First-principles data

Task: estimate the r2SCAN result for hexagonal close-packed rhenium(11-20) surface (film thickness 12.4 Å).
Answer: WF 4.54 eV
When it is measured, the work function is 5.08 eV (single crystal, (11-20) face, clean surface, field emission).

Q: What does PBEsol give for a two-dimensional crystal of SSnTe (remark: doubtful)?
A: The WF is 5.54 eV.

Q: What does revPBE give for trigonal AlAsInP(11-20) surface (space group P3m1) (film thickness 10.3 Å)?
A: The CBM depth below vacuum is 3.81 eV.

Task: estimate the MACE-MPA-0 (machine-learned potential) result for hexagonal YMn6Sn5Ge (yttrium manganese tin germanide) (space group P-6m2).
Answer: arithmetic mean of the Voigt and Reuss shear moduli 59.78 GPa, Hill Young's modulus E_H 139.8 GPa, frequency of the highest optical mode at Γ in the computed cell 233.1 cm⁻¹, formation energy referenced to the P6/mmm phases of YMn6Sn6 and YMn6Ge6 30.43 meV per atom, isotropic Poisson ratio (VRH) 0.169 and polycrystalline longitudinal elastic wave velocity v_l 4.398 km/s

Task: estimate the HSE06@PBE result for orthorhombic PbSnS2 (lead tin sulfide) (space group Amm2) (remark: doubtful).
Answer: calculated lowest direct band-gap energy E_dir 1.782 eV

Task: estimate the LDA result for PtS2 (space group Pa-3).
Answer: density of states within about 0.4 eV of the Fermi energy 0.640 states/eV per atom

Task: estimate the SevenNet-l3i5 (machine-learned potential) result for hexagonal Ga3Nb3N8 (gallium niobium nitride) (space group P-6).
Answer: volume 15.0 A^3/atom

Q: What does LDA give for trigonal CGeSi2(11-20) surface (space group P3m1) (film thickness 8.6 Å)?
A: The CBM depth below vacuum is 4.57 eV.

Task: estimate the PBEsol result for C49 titanium disilicide(001) surface (space group Cmcm) (film thickness 8.9 Å).
Answer: average nearest-neighbor distance 2.469 angstrom, extent of the slab's atomic coordinates along the surface normal 7.355 angstrom and minimum nearest-neighbour distance 2.372 angstrom

Q: What does PBEsol give for the (10-10) surface of wurtzite ZnS (space group P63mc) (10.0 Å film)?
A: The CBM depth below vacuum is 3.90 eV.
Experiment gives ZnS (zincblende, F-43m) an electron affinity of 3.9 eV.

Task: estimate the revPBE result for the (110) surface of zinc-blende GaP (space group F-43m) (17.5 Å film).
Answer: calculated lowest direct band-gap energy E_dir 1.582 eV
In experiments on bulk GaP (F-43m), the smallest direct gap is 2.78 eV (298 K, at zone centre).

Task: estimate the revPBE+D3(BJ) result for CuAu-ordered Ga0.5Al0.5N (space group P-4m2).
Answer: calculated maximum gap around the Fermi energy 2.735 eV and calculated HOMO-LUMO energy gap ΔE_HL 2.735 eV

Q: What does PBE+D3 give for monoclinic C3GePb3Sn (space group Cm)?
A: The density of states within about 0.4 eV of the Fermi energy is 0.087 states/eV per atom.

Task: estimate the PBE result for a (100)-oriented surface of monoclinic NbMnGe4 (niobium manganese germanide) (space group C2/m) (film thickness 8.4 Å).
Answer: surface energy γ 0.86 J m-2

Q: What does PET-OMAD-S (machine-learned potential) give for orthorhombic Ta-W-Mo compound Ta2WMo2 (space group Fmmm)?
A: The volume is 16.3 A^3/atom.

Task: estimate the LDA result for a phosphorus-on-selenium substitution (next to 3 Mo) in hexagonal ordered W0.5Mo0.5Se2 (space group P-6m2) (doped at 1 in 16, biaxially strained by -1.6% in the (0001) plane) (remark: doubtful: it includes the strain energy of another functional's geometry).
Answer: ΔE_sub 1.16 eV